rhombohedral YAgO2 (space group R-3m), wavelength: 193; HSE; refractive index at 193 nm on HSE06's bands 1.72; birefringence at 193 nm on HSE06's bands 0.518
Bi3SbTe6 (space group P21/m); r2SCAN+rVV10; shear modulus 8 GPa; Young's modulus 22 GPa
Y2W3O12 (space group P-1); r²SCAN; density 6.65 g/cm³; energy above competing phases 15 meV/atom; cohesive energy 6.75 eV/atom; vs experiment: Y2W3O12 (Pbcn): density 4.4 g/cm³
orthorhombic Mg2BeTe3 (space group Imm2), temperature: 300; Boltzmann equation in PET-MAD, on a structure that the potential relaxed and DFT didn't; mean lattice thermal conductivity at 300 K by the Boltzmann equation in a learned potential 14.71 W/(m K); lattice thermal conductivity in its best direction at 300 K by the Boltzmann equation in a learned potential 15.83 W/(m K); lattice thermal conductivity in its worst direction at 300 K by the Boltzmann equation in a learned potential 14.08 W/(m K); ratio of the best direction's lattice thermal conductivity to the worst's at 300 K by the Boltzmann equation in a learned potential 1.12; mean lattice thermal conductivity with one isotope of each element at 300 K by the Boltzmann equation in a learned potential 16.02 W/(m K); mean width of the phonons, as a share of their frequency, at 300 K by the Boltzmann equation in a learned potential 0.67 %
orthorhombic Mn2FeB4 (space group Immm), (101) slab; r²SCAN; work function 4.82 eV
tetragonal ZnGa2GeN4 (space group I-42m), temperature: 300, grain: 20; r²SCAN; lattice thermal conductivity along c at 300 K by the Boltzmann equation in r2SCAN 91.90 W/(m K)
CsAlS2 (space group C2/c); r²SCAN; electronic permittivity by r2SCAN 3.70
YRu3B2 (space group P6/mmm); r2SCAN+rVV10; bulk modulus 241 GPa
monoclinic ThRu4As10P2 (space group C2/m); GGA-PBEsol; formation energy -0.55 eV per atom
MnRhSn (space group P63/mmc), (0001) surface; r²SCAN; surface energy 1.06 J/m²
cubic SbI2 (space group Fd-3m); r2SCAN+rVV10; magnetic moment 0.00 μB per atom
Zr5S8 (space group R-3m); G0W0@r2SCAN; narrowing of the bands at the Fermi level by G0W0 from r2SCAN -1 %; occupied bandwidth by G0W0 from r2SCAN 1.55 eV; quasiparticle weight Z at the Fermi level by G0W0 from r2SCAN 0.68